First-principles data

formula; symmetry; system; method; remark; result
TaZrSi4; Cm; -; HSE; -; calculated bandgap energy 0.00 eV
InGaAl2N4; I-42m; -; r²SCAN; without LO-TO splitting; maximum zone-center phonon frequency (no LO-TO splitting) 677 cm^-1
BaPdRhGe2; I-4m2; lattice fixed to that of BaCoRhGe2; HSE; -; near-Fermi-level density of states (DOS, window half-width ≈ 0.2 eV) 0.482 states/eV per atom
CdCuZn2; P4/mmm; on the lattice of AgCuZn2; GGA-PBEsol; -; "near-Fermi-level density of states (DOS, window half-width ≈ 0.2 eV) 0.164 states/eV per atom; free-carrier plasma energy averaged over all directions 8.370 eV; in-plane Drude plasma frequency 8.701 eV; ħω_p,c 7.663 eV; mean ρ0 × λ over crystal directions 10.70 10⁻¹⁶ Ω m²; in-plane ρλ product 9.996 10⁻¹⁶ Ω m²"
CaCN2 (calcium carbodiimide); C2/m; -; GGA-PBEsol; -; bulk modulus 75 GPa
Hg3BeSe2Te2; Pmm2; -; PET-OMat-S (machine-learned potential); -; bulk modulus 41 GPa
TaTiMo10; C2/m; -; LDA; -; near-Fermi-level density of states (DOS, window half-width ≈ 0.4 eV) 0.526 states/eV per atom
PtPdCo2; Cmmm; -; PET-OMat-S (machine-learned potential); -; atomic volume 13.4 Å3/atom